Formula; System; Theory; Remark; Segregation energy at the most stable site, relative to a substitutional site in bulk Ru (negative = favorable segregation) [eV]
P impurity at the (11-24) symmetric tilt boundary with [1-100] tilt axis in hexagonal close-packed Ru; one segregated atom for every 0.65 nm² of boundary; DFT-PBEsol; the same calculation in r2SCAN missed its lab check; -2.22